With RPBE, we obtain for a single Ir adatom on TiN(111), with a full layer of O in the places of the next N, and H on one O in three (adsorption only, no surface reaction) (remark: the same calculation in r2SCAN+rVV10 missed its lab check; rests on an intact structure that is metastable against reacting with the surface; an idealized termination) an energy required to remove the adatom from the surface to vacuum as a free atom of 0.76 eV. With HSE06 on r2SCAN+rVV10 geometries, we obtain for the 8-formula-unit perovskite SrTiO3 cell containing 1 In and 1 Ta in place of Ti atoms (stress-free P1 structure, lowest-energy arrangement identified) (remark: not checked against measurements; functionals give different space groups) a theoretical band-gap energy of 3.50 eV. Calculations on arsenic-site chlorine in zinc-blende BAs with HSE06 yield a free-to-bound emission linewidth at 300 K (electron capture in charge state +1) of 0.20 eV. Calculations on Ir_3/1T-SnS2 (monolayer) (lowest-energy configuration found, surface reaction allowed) with PBEsol (remark: the same calculation in r2SCAN+rVV10 missed its lab check; it reacts with the surface, and a lower structure may well be missing) yield a cluster binding energy per atom vs. separated adatoms on the surface (positive = bound) of 0.85 eV, a per-atom energy with the bulk metal as zero of 0.76 eV and a mean adsorption energy per atom relative to free atoms (positive = exothermic) of 7.62 eV. Calculations on the reaction [S]* + Ta(NMe2)5 → NMe2* + [S]Ta(NMe2)4* (Ta(NMe2)5 = pentakis(dimethylamido)tantalum) at a full inhibitor layer of butanethiol (bound by BuSH → C4H9* + S* + ½ H2; 2.7 per nm²), less one molecule per cell, on bare W(110) (1.48 nm² cell) with optB88-vdW//r2SCAN+rVV10 (remark: not checked against measurements) yield an adsorbed-product state energy with respect to the isolated reactants of -0.58 eV. Calculations on the gas-phase reaction ZrCp2(OMe)2 → ZrCp2(OMe) + OMe with PBE0-D3(BJ) (remark: not checked against measurements) yield a BDE at 298 K of 369.0 kJ/mol and a reaction entropy at 298 K and 1 bar of 172 J/(mol K). With HSE06, we obtain for wurtzite-structure Al0.83Sc0.17N with 2.08% of its cation sites occupied by Gd (0 GPa, Al39Sc8GdN48 quasirandom supercell, single configuration) (remark: this method missed its lab check; 4f levels left out) a theoretical band-gap energy (counting any defect levels) of 5.06 eV. With r2SCAN-D4//ωB97X-D3(BJ), we obtain for the reaction SiF(OSiH3)(g) + e⁻ → SiF⁺(g) + SiH3O(g) + 2e⁻ (remark: not checked against measurements) a minimum energy thermochemically required for the reaction at 0 K of 13.02 eV. With r2SCAN+rVV10, we obtain for HF/hydroxylated m-HfO2(001), θ(HF) = 5.7 nm⁻², bridging OH before adsorption 7.6 nm⁻² (lateral cell area of 1.05 nm²) (remark: a rebuilt layer, which a real surface needn't reach; from a provisional projection) an arithmetic mean of the F-Hf ICOHP over added F atoms bonded to 1 Hf of -5.04 eV and an average F–Hf ICOBI of added F atoms coordinated to 1 Hf of 0.54. With r2SCAN+rVV10, we obtain for the anatase modification of TiO2 (coherently strained (101) film, biaxial ε∥ = +2%, C2/m symmetry) (remark: not checked against measurements) a strain energy relative to the unstrained cell of 25.0 meV per formula unit and an average in-plane stress σ_avg (> 0 for tension) of 5.7 GPa. Calculations on the reaction AlH3(N(CH3)3)* → AlH2(N(CH3)3)* + H* on Al/Ni-terminated NiAl(110) precovered with 1.2 acac per nm² (1.64 nm² cell, acac: acetylacetonate) with optB88-vdW//rev-vdW-DF2 (remark: the same calculation in rev-vdW-DF2 missed its lab check on clean surfaces' barriers) yield an activation energy from the adsorbed reactant of 0.12 eV and an ETS − E(gas-phase reactant) of -1.73 eV. With transition-state theory on ωB97M-V//r2SCAN+rVV10, we obtain for the reaction O-H* + Ru(EtCp)2 → O-Ru(EtCp)* + EtCpH (Ru(EtCp)2 = bis(ethylcyclopentadienyl)ruthenium) at a full inhibitor layer of pivalic acid (bound by tBuCOOH + OH* → C5H9O2* + H2O; 2.8 per nm²), less one molecule per cell, on a-SiO2 with a surface OH coverage of 4.1 per nm² (1.45 nm² surface unit cell, gas-phase pressure of 10 Pa) (remark: not checked against measurements; one patch of a glass that a learned potential made; the separated products may be too high; the slab has a lower form; with estimated vibrations) an Arrhenius-form activation energy for release of the gaseous product from the surface at 250 °C of 1.09 eV and a log10[k_des(product) (s⁻¹)] at 250 °C of 7.2. Calculations on the dissociation of MoO((CH3)3CN)* into Mo((CH3)3CN)* and O* on the Mo(111) surface with rev-vdW-DF2 (remark: this method puts whole depositions too far uphill) yield a ΔE_rxn (species adsorbed separately) of 0.66 eV. Calculations on S at the [001] Σ13 (320) symmetric tilt grain boundary in fcc Cu (minimum-energy interstitial configuration, one solute per 0.69 nm²) with r2SCAN (remark: this method missed its lab check) yield a solute binding energy relative to a substitutional site in bulk Cu, negative if bound of -0.57 eV. With r2SCAN+rVV10, we obtain for isolated antimony adatom on an unsupported 2H-WS2 monolayer (remark: such values missed their lab check) a (+/0) defect level above the top of the valence band of 0.47 eV, a (+/0) defect level below the bottom of the conduction band of 1.50 eV, an ε(+1/0) vs. vacuum of -5.48 eV, a (0/−) defect level above the top of the valence band of 2.21 eV, a (0/−) defect level below the bottom of the conduction band of -0.23 eV and an ε(0/-1) vs. vacuum of -3.74 eV. With PBE0-D3(BJ) on r2SCAN+rVV10 geometries, we obtain for the reaction Si-H + CH3OH → Si-OCH3 + H2 of one molecule with one Si-H bond in hydrogenated amorphous silicon nitride (SiN:H) with 20% H (modelled as Si44N62H26) (at one 1.47 Å bond picked for a low transition state, with the attacked Si bonded to 1 H and 3 N, and the leaving H to 1 Si) (remark: not checked against measurements; the glass is a bond-switching model) a pre-reactive complex energy relative to the separated reactants (free molecule and empty glass) of -0.94 eV. Calculations on an oxygen divacancy in corundum (Al2O3) (charge +1, spin 1/2, about Ci symmetry, nucleus: O with 4 Al at 1.83 to 2.01 Å, 3.57 Å from the atom with the most spin, mean of 2 alike) with r2SCAN on HSE06 geometries yield a quadrupolar coupling constant χ of oxygen-17 of 2.16 MHz and a ∫(ρ↑ − ρ↓) dV over the atom's Voronoi cell of 0.016 electrons. Calculations on the etch step (*Si)GeHCl2 → *SiCl + GeHCl(g) (GeHCl leaving) on Si(111) whose top-layer Si atoms each carry one H (lateral cell area of 1.15 nm²) with r2SCAN+rVV10 (remark: not checked against measurements) yield a reaction energy excluding product desorption of 0.94 eV. With ωB97X-D3(BJ), we obtain for the oxidative addition Rh(acac)(g) + SiH4(g) → RhH(SiH3)(acac)(g) (acac: acetylacetonate) (remark: the bond is only partly broken in the product) a partial charge on the product's rhodium atom (Hirshfeld scheme) of 0.16 e. Calculations on Ti(CH3)Br3/γ-TiAl(110) (Al-terminated) with RPBE//rev-vdW-DF2 (remark: the same calculation in rev-vdW-DF2 missed its lab check) yield a reaction energy to form it from solid titanium and gaseous HBr, CH4 and H2 of -3.96 eV. With r2SCAN+rVV10, we obtain for a short-circuited Fe(001)/BaTiO3(001)/Fe(001) capacitor with a tetragonal P4mm film (17 cation planes thick, ending in TiO2, bcc Fe strained to fit the film, abrupt single-domain model, at the interface that the polarization points away from) (remark: not checked against measurements) a distance between the film's outermost cation plane and the first electrode plane of 2.08 angstrom, a buckling of the interfacial electrode plane of 0.00 angstrom, an area-normalized Bader charge of the adjacent half-electrode of 2.65 e/nm², a mean magnetic moment in the electrode's first plane of 2.97 μB, a mean Bader charge on the outermost oxygen atoms of the film of -1.26 e and a maximum height of the film's O atoms above its outermost cation plane of 0.15 angstrom. Calculations on an O atom (bonded to 1 In, 2 Ga and 1 Zn; to 1 In, 1 Ga and 1 Zn without the defect; 3.50 Å from the defect) at an O vacancy holding one H (charge +1; as H on metal; the missing O was bonded to 1 In, 2 Ga and 1 Zn; nearest metals Ga at 2.0 Å, Ga at 2.2 Å, Zn at 2.2 Å, In at 2.6 Å and Ga at 2.9 Å) in amorphous 2:3:1 indium-gallium-zinc oxide with HSE06 on r2SCAN geometries (remark: such values missed their lab check; a learned potential made the glass; includes a lasting rearrangement of the glass; the sign means little, as η is near 1) yield an electric quadrupole coupling constant C_Q of the O-17 nucleus of -2.81 MHz. With r2SCAN+rVV10, we obtain for Ir_5 cluster on the clean GaN(10-10) surface (adsorption only, no surface reaction) (remark: this method missed its lab check; a larger cell may hold a lower, longer shape) an energy of the heaped or upright form less the flat-lying form of 0.15 eV. Calculations on O-vacancy defect near the interface of an amorphous ZrO2 film on amorphous Al2O3 (d = 1.7 Å from interface 2 into a-ZrO2, first shell 1 Al / 2 Zr) with HISS (remark: one site in one model; the glass itself may hold the carrier; includes a wider rearrangement of the stack; the carrier is trapped on other atoms nearby; not converged with the cell's size; the same calculation in HSE06 missed its lab check) yield a thermodynamic transition level ε(+1/0) relative to the valence band maximum of amorphous ZrO2 of 5.60 eV. Calculations on the reaction La(acac)2* + F* → La vacancy + LaF(acac)2(g) at a top La atom (originally bonded to 9 F) on LaF3(0001) (1.33 nm² cell) with RPBE//r2SCAN+rVV10 (remark: not checked against measurements; a state may be metastable) yield an energy required for desorption of the etch product of 0.98 eV. Calculations on fcc Ir Σ5 (210)[001] symmetric tilt grain boundary with Co segregant (Ir-site substitution, solute areal density 1.21 nm⁻²) with PBEsol + Landauer transport (remark: the same calculation in r2SCAN missed its lab check on pure metals' clean boundaries; what a magnetic solute adds depends strongly on the functional; may not be converged) yield a solute contribution to the specific grain boundary resistance of 0.037 fΩ m², a RA product of 0.485 fΩ m², an average electron reflection coefficient of 50.1 % and a Landauer conductance per unit area of 1.032 ×10¹⁵ S/m². Calculations on the gas-phase reaction Si(NEtMe)(OMe)3 → SiH(OMe)3 + MeN=CHMe with ωB97M-V//PBE0-D3(BJ) (remark: not checked against measurements) yield an enthalpy of activation at 298 K (one step) of 303.2 kJ/mol, a GTS − G_reactants at 298 K and 1 bar, single step of 307 kJ/mol, a GTS − G_reactants at 500 K and 1 bar, single step of 309 kJ/mol and a GTS − G_reactants at 700 K and 1 bar, single step of 310 kJ/mol. With r2SCAN+rVV10, we obtain for H2 adsorbed on OH-terminated amorphous Ta2O5 (4.7 groups/nm²) with Mo(CO)5* from Mo(CO)6 adsorption (CO given off as the byproduct) (lateral cell area: 1.27 nm²) (remark: one patch of a glass that a learned potential made; the slab has a lower form) an adsorption-induced change in cell dipole moment, positive with the positive end outward of 0.08 e Å, a ΔE_ZPE of adsorption of 0.06 eV and a harmonic ΔS of adsorption at 250 °C and 1 bar of -70 J/(mol K). Calculations on atomic I adsorbed on Si-terminated MnP-type RhSi(011) (axes b < a < c) with rev-vdW-DF2 yield a vibrational zero-point energy change accompanying adsorption of 0.01 eV, a net adsorbate charge (Bader partitioning of the electron density) of -0.20 e, a ΔΦ_ads at an area of 1.58 nm² per adsorbate of -0.01 eV and a wavenumber of the stiffest harmonic adsorbate mode of 106 1/cm. Calculations on the reaction Rh(EtCp)(CO)2(g) → Rh(s) + 19/20 cyclo[C(CHCH3)CHCHCHCH](g) + 2 CO(g) + 7/20 CH4(g) with r2SCAN+rVV10//rev-vdW-DF2 (remark: this method missed its lab check, putting depositions too far uphill) yield an electronic reaction energy ΔEr of 2.33 eV, a ΔrG at 200 °C, pi = 1 bar for every gas of 0.51 eV, a ΔrG at 300 °C, pi = 1 bar for every gas of 0.17 eV and a ΔrG at 400 °C, pi = 1 bar for every gas of -0.16 eV. With HSE06 on r2SCAN geometries, we obtain for an In atom (neighbours O at 2.14, 2.17, 2.17, 2.21 and 2.26 Å; nearest metal Zn at 3.14 Å; 2.0 Å from the defect) with the most spin in its sphere at an O vacancy (charge +1; the missing O was bonded to 2 In and 2 Zn; nearest metals In at 2.0 Å, Zn at 2.4 Å, In at 2.5 Å, Zn at 2.7 Å and Zn at 2.8 Å) in amorphous In-Zn oxide (In:Zn = 1:3) (remark: not checked against measurements; a learned potential made the glass; it may ionize in a larger cell; this method's Ga and In couplings were 30 to 70% too small in two measured radicals; the isotropic part lacks core polarization; this form is never the stable one in HSE06) an a_iso(¹¹⁵In) of 2158 MHz, a smallest-magnitude eigenvalue of the In-115 hyperfine matrix of 2095 MHz, a ¹¹⁵In hyperfine interaction along the principal axis of second-strongest coupling of 2099 MHz and a ¹¹⁵In hyperfine interaction along the principal axis of strongest coupling of 2280 MHz. Calculations on the perovskite polymorph of SrHfO3 (epitaxial (001) film, in-plane biaxial strain of +1%, orthorhombic Pnma) with DD-PBE0 on r2SCAN+rVV10 geometries (remark: not checked against measurements) yield a theoretical band-gap energy of 6.34 eV.